Computed values

crystal, case, functional, remark, result
"NiCl2 on Si-precovered (13.4 nm⁻²) Ni-terminated δ-Ni2Si(100), b<a<c", 1.05 nm² cell, rev-vdW-DF2, the surface itself rearranges; it may split as it lands, shortest bond from adsorbate Ni to surface Si 2.18 Å; shortest bond from adsorbate Cl to surface Si 2.15 Å; longest Ni-Cl bond length within the adsorbate 2.64 Å
adsorbed NiCl2 on the Si-terminated (111) surface of NiSi2 at a preadsorbed Si coverage of 15.6 atoms nm⁻², 1.15 nm² cell, rev-vdW-DF2, an adsorbed state may be short-lived; it may split as it lands, shortest bond from adsorbate Ni to surface Si 2.13 Å; shortest bond from adsorbate Cl to surface Si 2.23 Å; Ni-Cl bond length within the adsorbate 2.41 Å